Crystal & Space group & System & Method & Result \\
\hline
K2S6Sb2Zr & No. 147 & - & PBEsol & cell parameter a 6.770 Å; lattice parameter c 7.339 Å \\
CN3Nb2W2 & No. 6 & Mn_W (next to 2 C and 4 N), 1 out of 6 & PBEsol & cell parameter a 5.653 Å; b-axis lattice constant 2.899 Å; lattice parameter c 5.757 Å; mean dopant–neighbour distance over the 6 closest atoms 2.236 Å; lattice volume change on a per-atom basis -0.870 % \\